DFT results

Crystal	Symmetry	System	Functional	Remark	Result
lead metatantalate	No. 12	-	DFT (PBEsol)	-	volume 14.7 Å³/atom
AlAuTa	No. 194	-	r2SCAN meta-GGA	-	volume 16.5 Å³/atom
silver aluminium sulfide	No. 156	+0.5% isotropic strain within the (10-10) plane	DFT (PBEsol)	-	lowest optical phonon at the zone centre (negative if imaginary) 43.90 cm⁻¹
MgNi$_2$Nb	No. 123	-	DFT (PBEsol)	-	formation energy -0.13 eV/atom
TiNb2Ir9	P-3m1	-	MS1	-	density of states within about 0.4 eV of the Fermi level 0.471 states/eV per atom
Nb$_3$TiS$_8$	No. 12	-	vdW-DF3-opt2	-	volume 18.9 Å³/atom
Mn$_2$SrAs$_2$	No. 164	-	r2SCAN meta-GGA	not the ground state; doubtful: it relaxed to a cell whose proportions differ from the given one's by over 8%; without LO-TO splitting	highest zone-center phonon frequency 199 cm-1
Mg$_2$SrBa$_2$Sb$_4$	No. 12	-	PET-OMAD-S (machine-learned potential)	without LO-TO splitting	highest zone-center phonon frequency 234 cm-1
In$_5$NiTi	No. 123	-	HSE12	-	density of states within about 0.2 eV of the Fermi level 0.360 states/eV per atom
Zn$_2$MgS$_3$	No. 186	-	DFT (PBEsol)	-	volume 20.3 Å³/atom
LuKSe$_2$	No. 164	-1% isotropic strain within the (10-10) plane	r2SCAN meta-GGA	-	lattice constant c 7.729 Å; density 5.552 g/cm³; mean distance to the nearest neighbour 2.938 Å; shortest distance from K to its first shell of neighbours 3.293 Å; longest distance from K to its first shell of neighbours 3.295 Å; strain normal to the (10-10) plane 0.556 %
InRb$_2$CsBr$_3$Cl	No. 6	-0.8% isotropic strain within the (001) plane	r2SCAN meta-GGA	-	lattice constant a 8.314 Å; lattice constant b 4.855 Å; lattice constant c 8.513 Å; density 3.536 g/cm³; mean distance to the nearest neighbour 3.312 Å; shortest distance from Cl to its first shell of neighbours 3.234 Å
RbAlPH	P63mc	+3% biaxial strain in the (0001) plane, other dimensions held	HSE06 hybrid DFT	without LO-TO splitting	highest zone-center phonon frequency 1674 cm-1
Ti$_2$NAs	No. 194	-	MS2	-	density of states within about 0.2 eV of the Fermi level 0.355 states/eV per atom
IrLa$_2$CaBa	No. 123	-	DFT (PBEsol)	-	bulk modulus 39 GPa
Cs$_2$N$_3$I	No. 127	using the Rb$_2$N$_3$I cell parameters	r2SCAN meta-GGA	-	calculated smallest direct gap 4.426 eV